Computed values

Q: What does r2SCAN+rVV10 give for a free-standing (101) slab of polar orthorhombic (Pca21) ZrO2 with 8 cation layers (polar axis ∥ c, double-sided H2O adsorption at 1 per 37 Å² per face) (remark: not checked against measurements; the bare film is only metastable; it may have no barrier to the lower form; sensitive to the arrangement of H; only metastable)?
A: The ΔIP vs. bare film (bulk VBM reference, mean of both surfaces) is 0.19 eV.

Q: What does r2SCAN give for a Ga atom (bonded to 4 O; 3.27 Å from the defect) at an O vacancy holding one H (charge -1; as H on metal; the missing O was bonded to 4 In; nearest metals In at 2.0 Å, In at 2.2 Å, In at 2.4 Å, In at 2.6 Å and Ga at 3.4 Å) in amorphous ternary oxide containing indium and gallium in a mole ratio of 2 to 1 (remark: such values missed their lab check; a learned potential made the glass; it may ionize in a larger cell; metals trap two of the electrons, and in HSE06 such forms are almost never as stable as charge +1; includes a lasting rearrangement of the glass)?
A: The ⁷¹Ga quadrupole coupling C_Q (eQV_zz/h) is 22.1 MHz and the quadrupolar asymmetry is 0.66.

Q: What does TASK on r2SCAN geometries give for heavily germanium-doped AlAs (F-43m, 1.4×10²¹ dopant atoms/cm³ on 6.25% of the aluminum sites) (neutral dopants on a regular lattice, r2SCAN cell of the dopant-free crystal, SOC off) (remark: not checked against measurements)?
A: The computed mean energy of the minority-spin Ge s level in the gap (above the valence band edge) is 2.39 eV, the computed bottom of the minority-spin Ge s level in the gap (above the valence band edge) is 2.16 eV, the computed top of the minority-spin Ge s level in the gap (above the valence band edge) is 2.49 eV, the filling of the minority-spin Ge s level in the gap is 2 % and the share on Ge of the minority-spin Ge s level in the gap is 32 %.

Q: What does HSE06 give for a defect pair of a magnesium atom occupying an aluminum lattice site and a calcium atom occupying an aluminum lattice site in AlN (charge -1, spin 1/2, about Cs symmetry, nucleus: Mg with 4 N at 2.00 to 2.08 Å, part of the defect, 2.08 Å from the atom with the most spin) (remark: the isotropic part lacks core polarization)?
A: The ²⁵Mg principal hyperfine coupling constant of smallest magnitude is 2.45 MHz, the magnesium-25 hyperfine interaction along the principal axis of second-strongest coupling is 3.52 MHz and the ²⁵Mg principal hyperfine coupling constant of largest magnitude is 3.61 MHz.

Q: What does PBEsol ΔSCF on HSE06 geometries give for a Ga atom (bonded to 5 O at 1.83 to 2.17 Å; 3.6 Å from the defect's centre; 0.2 Å into the β-Ga2O3 from the interface) at interstitial H (charge +1; 0.5 Å into the amorphous Al2O3 from the interface) in a stack of amorphous Al2O3 on β-Ga2O3(-201) (remark: atoms' shifts narrowly missed their lab check; one small model of the interface; the glass has partly ordered)?
A: The defect-induced shift in the Ga 2p binding energy of the same atom is 0.30 eV, the ΔE_B^initial(Ga 2p) vs. the same atom without the defect is 0.31 eV and the Ga 2p chemical shift due to final-state effects, relative to the same atom in the defect-free system is -0.01 eV.

Q: What does r2SCAN give for vacancy-mediated migration of rhenium in hexagonal ZrB2 (#191) (substitutional on the Zr site, paired with V_Zr) (remark: this method missed its lab check; may not be converged with the cell's size)?
A: The activation energy of diffusion at a fixed vacancy concentration is 4.88 eV.

Q: What does HSE06 on r2SCAN geometries give for a Zn atom (bonded to 4 O; 3.20 Å from the defect) at an O vacancy holding one H (charge -1; as H on metal; the missing O was bonded to 5 Zn; nearest metals Zn at 2.0 Å, Zn at 2.0 Å, Zn at 2.2 Å, Zn at 2.4 Å and Zn at 2.5 Å) in amorphous ternary oxide containing gallium and zinc in a mole ratio of 1 to 5 (remark: such values missed their lab check; a learned potential made the glass; it may ionize in a larger cell; metals trap two of the electrons, and in HSE06 such forms are almost never as stable as charge +1)?
A: The QCC C_Q for Zn-67 is -17.5 MHz.

Task: estimate the ωB97M-V/SMD//B3LYP-D4 result for the fifth transition state in the aqueous cleavage of the Si-N bond of Si(NHSiH3)F2-NHSiH3 (a cluster model of silicon nitride) by HF with HCl (3 further explicit waters, etchant at 1 mol/L, its parts already together, associative path; at this point: Si-N breaks).
Answer: IAO charge on the central Si atom 2.00 e and intrinsic atomic orbital (IAO) charge of the departing nitrogen -1.04 e

Task: estimate the r2SCAN+rVV10 result for 4H-SiC(000-1) with each top C singly capped by H, 1.0 H per nm² of which are replaced by I (0.98 nm² slab cell) (remark: from a provisional projection; on the hexagonally stacked one of this polytype's two terraces).
Answer: average I–C ICOHP of added I bonded to 1 C -4.76 eV and ICOBI_avg (I–C) for added I with 1 I–C bonds 0.90

Q: What does r2SCAN on r2SCAN+rVV10 geometries give for intact adsorbed acetic acid on bare diamond(100), with symmetric dimers (2×1) (coverage 0.99 per nm²) (remark: a lower magnetic state wasn't used; at best metastable, as a reacted form is lower)?
A: The vacuum level with the adsorbate relative to that of the adsorbate-free surface is 0.04 eV.

Task: estimate the r2SCAN ΔSCF result for a Ga atom (with a share of the trapped electrons; neighbours O at 1.88 and 1.92 Å; H at 1.84 Å; nearest metal In at 2.62 Å; 1.84 Å from the defect) at an O vacancy holding one H (charge -1; as H on metal; the missing O was bonded to 3 Ga; nearest metals Ga at 1.9 Å, Ga at 2.1 Å, Ga at 2.2 Å, Ga at 3.2 Å and Ga at 3.3 Å) in amorphous ternary oxide containing indium and gallium in a mole ratio of 1 to 5 (remark: not checked against measurements; a learned potential made the glass; metals trap two of the electrons, and in HSE06 such forms are almost never as stable as charge +1; without the cell's charged background, about 0.2 eV higher per unit of positive charge).
Answer: ΔBE(Ga 2p) relative to the Ga mean in the defect-free film -0.62 eV

Q: What does HSE06 (partly with r2SCAN force constants) + T-matrix and Boltzmann transport give for an aluminum atom occupying a zinc lattice site in ZnSe (q = +1, n_def = 1 × 10²⁰ cm⁻³, no scattering by free carriers) (remark: the same calculation in r2SCAN missed its lab check on dopants that give free carriers; the defect's scattering is probably a little low)?
A: The lattice thermal conductivity reduction at 300 K is 13 % and the excess thermal resistivity at 300 K is 8.8 m K/kW.

Q: What does r2SCAN+rVV10 give for an F atom (bonded to Si, and to Ti of the surface; one of 2 alike) of intact adsorbed SiF4 on pristine (101) facet of anatase TiO2 (coverage = 0.86/nm2) (remark: at best metastable, as a reacted form is lower)?
A: The F–Si bond length is 1.72 Å, the F–Ti(surf) bond length is 2.10 Å and the perpendicular height above the outermost heavy atom of the adsorbate-free substrate is 1.2 Å.

Q: What does harmonic transition-state theory on rev-vdW-DF2 give for the reaction Ru(C6H6)(chd)* → Ru(cyclo[CCHCHCHCHCH])(chd)* + H* on Al-terminated RuAl(100) precovered with 22.3 Ru per nm² (1.61 nm² cell, chd: 1,3-cyclohexadiene) (remark: this method missed its lab check on clean surfaces' barriers; the surface itself rearranges; an adsorbate's ring lies on the surface, and has nearly left its metal; it may split as it lands; the barrier may be far too high, as the path may not begin at the reactant's lowest pose; the program warned about an electronic state; the search may have missed a lower arrangement of the layer; a lower path, on which other bonds change too, may exist; the barrier may be too low, as DFT didn't follow the whole path; may be too fast, as any rise to the separated fragments isn't counted)?
A: The log10 k_f(200 °C) in s⁻¹ is -2.9, the log10 k_f(300 °C) in s⁻¹ is -0.1 and the log10 k_f(400 °C) in s⁻¹ is 1.8.

Q: What does HISS + transition-state theory with a kT/h prefactor give for an O vacancy near the interface of Al2O3 on In-terminated InP(001) (0.1 Å into the amorphous Al2O3 from interface 1, the upper cation-terminated (001) face of InP against Al2O3, total charge +2, reaction: H in the O vacancy + H on a nearby anion → the vacancy + H2) (remark: one path at one site in one model; the reactants have a lower arrangement; not checked against measurements)?
A: The order of magnitude, log10(k/s⁻¹), of the forward rate with zero-point vibrational energy correction at 125 °C is -17.8 and the order of magnitude, log10(k/s⁻¹), of the forward rate with zero-point vibrational energy correction at 400 °C is -5.0.

Q: What does r2SCAN give for Zn on Hf's site in HfSiO4 (I41/amd) (net spin 1 μB at charge +1 and 0 μB at charge 0) (remark: the same atoms are lower as another defect; the spin is unsure; one charge would lose its carrier to a band; such energies were too low in their lab check)?
A: The classical (Franck-Condon) emission energy for radiative electron capture at charge +1 is 5.72 eV and the vertical absorption energy for exciting a valence band electron to the defect at charge +1 is 0.27 eV.

Task: estimate the r2SCAN result for an O atom (bonded to 1 In and 2 Ga; 2.04 Å from the defect) at interstitial H (charge +1; as a hydroxyl; nearest metals Ga at 2.4 Å, In at 2.6 Å, In at 2.7 Å, In at 3.0 Å and Ga at 3.1 Å) in amorphous ternary oxide containing indium and gallium in a mole ratio of 1 to 2 (remark: such values missed their lab check; a learned potential made the glass).
Answer: ¹⁷O C_Q 4.64 MHz and quadrupolar asymmetry 0.34

Task: estimate the r2SCAN with a full core hole result for an O atom (neighbours Ga at 1.83 Å (which has 4 O), Ga at 1.88 Å (4 O), Ga at 1.90 Å (4 O)) in amorphous Ga-Zn oxide (Ga:Zn = 1:1) (defect-free, quenched sample 6, 1 eV broadening, energy scale calibrated to ZnO's measured peak) (remark: such values missed their lab check; a learned potential made the glass).
Answer: oxygen K-edge XAS onset (0.25 Mb cross-section threshold) 532.84 eV, center of mass of the O K-edge XAS spectrum between 528 and 548 eV 539.14 eV, energy of the 1st of 3 peaks in the oxygen K-edge X-ray absorption spectrum 534.7 eV, O K-edge NEXAFS peak energy (2nd peak out of 3) 537.2 eV and energy position of peak 3 of 3 in the O K-edge absorption spectrum 539.0 eV

Q: What does B3LYP-D4/C-PCM give for the first transition state in the aqueous cleavage of the Sn-O bond of Sn(OH)3-OSn(OH)3 (a cluster model of SnO2) by oxalic acid (3 further explicit waters, etchant at 1 mol/L, a path on which the metal first binds the new group; at this point: Sn-O forms)?
A: The Sn(central)–O(leaving) bond length is 2.114 Å, the imaginary frequency magnitude is 34 cm^-1, the incipient Sn–O bond length is 3.191 Å and the ∠(forming bond, bond to LG) is 69 °.

Q: What does G0W0@ωB97X-D3(BJ)//ωB97X-D3(BJ) give for gaseous NiCl2(AsH3) (name: (arsine)dichloronickel) (remark: not checked against measurements)?
A: The E_B of occupied level 19 (numbered from the HOMO, degenerate levels grouped) is 14.5 eV, the E_B of occupied level 20 (numbered from the HOMO, degenerate levels grouped) is 14.6 eV, the E_B of occupied level 21 (numbered from the HOMO, degenerate levels grouped) is 14.7 eV, the E_B of occupied level 22 (numbered from the HOMO, degenerate levels grouped) is 14.7 eV, the E_B of occupied level 23 (numbered from the HOMO, degenerate levels grouped) is 14.8 eV and the E_B of occupied level 24 (numbered from the HOMO, degenerate levels grouped) is 14.9 eV.

Q: What does DD-PBE0 on HSE06 geometries give for a defect pair of hydrogen in an interstitial position and a lithium atom occupying a gallium lattice site in β-Ga2O3 (#12) (charge +1, spin 1, on the Ga site with 4 O at a mean 1.84 Å, about Cs symmetry, nucleus: Li with 4 O at 1.84 to 1.96 Å and 1 H at 2.11 Å, part of the defect, 1.88 Å from the atom with the most spin)?
A: The isotropic hyperfine constant a(⁷Li) is -3.65 MHz, the lithium-7 axial hyperfine parameter (A∥ − a_iso)/2 is 1.56 MHz, the C_Q(⁷Li) is 0.18 MHz and the Voronoi spin population of the atom is -0.006 electrons.

Q: What does HSE06 on r2SCAN geometries give for an In atom (bonded to 6 O; 3.08 Å from the defect) at an O vacancy holding two H (charge 0; as two H on metals; the missing O was bonded to 4 In; nearest metals In at 2.0 Å, In at 2.2 Å, In at 2.3 Å, In at 2.4 Å and In at 3.3 Å) in In2O3 in the amorphous phase (remark: such values missed their lab check, which had only other elements; a learned potential made the glass)?
A: The ¹¹⁵In quadrupolar coupling constant C_Q is -132 MHz.

Q: What does r2SCAN+rVV10 give for a parallel bilayer of Sb2Te3 sliding from AbCaB CaBcA to AbCaB AbCaB stacking (site letters run upward through the stack, cations lowercase and anions uppercase) (remark: not checked against measurements)?
A: The interlayer binding energy (in AbCaB CaBcA stacking) is 20.41 meV/Å², the sliding barrier (out of AbCaB CaBcA stacking) is 39.79 meV per unit cell, the sliding barrier per area (out of AbCaB CaBcA stacking) is 2.528 meV/Å², the sliding barrier (out of AbCaB AbCaB stacking) is 15.55 meV per unit cell and the peak interlayer shear stress (out of AbCaB CaBcA stacking) is 480 MPa.

Q: What does HSE06 give for interstitial H inside the layer of free-standing monolayer GaS (remark: not checked against measurements)?
A: The formation energy of the neutral defect relative to gas-phase H2 is 1.69 eV.